crystal; symmetry; system; experiment; functional; remark; result
GeSi15; Amm2; +1.5% biaxial strain in the (010) plane; -; revTPSS; -; calculated band gap 0.47 eV
hexagonal TaPbSe2; P-6m2, hexagonal; -1% [11-20] uniaxial strain; -; PBEsol; without LO-TO splitting; highest Γ-point phonon frequency 282 1/cm
trigonal PtCuAl; P3m1, trigonal; -; -; EAM (force field); doubtful: it relaxed to a cell whose proportions differ from the given one's by over 8%; compression modulus 147 GPa
Ge2SSe; -; sheet, -1.2% biaxial strain in its plane; -; HSE06@PBE; -; calculated band gap 1.58 eV
rhombohedral Zn3InAlO6; R3m, rhombohedral; -; -; MACE-MPA-0+D3(BJ) (machine-learned potential); -; E_form -1.78 eV atom⁻¹
ζ-dimanganese nitride; Pbcn, orthorhombic; +2.4% [001] uniaxial strain; unstrained Mn2N (orthorhombic, Pbcn): ordered moment 1.6 μB (for Mn, 120 K); PBE; -; "electronic density of states near the Fermi level (within about 0.4 eV) 0.752 states/eV per atom; DOS spin polarization near EF 3.09 %; largest atomic spin magnetic moment 1.914 Bohr magnetons; strain energy per atom 3.957 meV per atom; uniaxial stress σ (positive in tension) 5.646 GPa"
trigonal ordered MgS0.5Se0.5; P3m1, trigonal; -; -; PET-OMat-S (machine-learned potential); -; compression modulus 49 GPa
trigonal ScInGaN3; P3m1, trigonal; -; -; PBE; doubtful; "mean electronic dielectric constant ε∞ 7.511; orientationally averaged refractive index in the long-wavelength limit 2.741"